With harmonic transition-state theory on rev-vdW-DF2, we obtain for the bond-breaking step CH₃CH₂OH* → CH₃CH₂O* + hydrogen adatom on ruthenium (0001) with a preadsorbed PF₃ density of 2.9 nm⁻² (in-plane cell area 1.02 nm²) (remark: this method missed its lab check on clean surfaces' barriers; any barrier to entering the layer is left out) a log₁₀ of the reaction probability per gas-surface collision at 300 °C, without blocking by the layer of -0.6.

With harmonic transition-state theory on optB88-vdW//rev-vdW-DF2, we obtain for the reaction MoO2(acac)2* → MoO2(acac)* + acac* on Mo(110) precovered with 24.0 B per nm² (1.75 nm² cell, acac: acetylacetonate) (remark: the same calculation in rev-vdW-DF2 missed its lab check on clean surfaces' barriers; the search may have missed a lower arrangement of the layer; the saddle is mainly another motion than the bond's breaking; may be too fast, as any rise to the separated fragments isn't counted) a common logarithm of the reaction probability per molecule striking the surface from the gas at 300 °C of 0.0.

Calculations on Ir(CH₂CHCH₂)(CO)₃* → Ir(CO)₃* + CH₂CHCH₂* on Ir(111) with 3.1 CH₂CHCH₂/nm² preadsorbed (in-plane cell area 1.61 nm²) with harmonic transition-state theory on optB88-vdW//rev-vdW-DF2 (remark: the same calculation in rev-vdW-DF2 missed its lab check on clean surfaces' barriers; the barrier may be far too high, as the path may not begin at the reactant's lowest pose; may be too fast, as any rise to the separated fragments isn't counted) yield a log₁₀ of the reaction probability per gas-surface collision at 300 °C, without blocking by the layer of 0.0.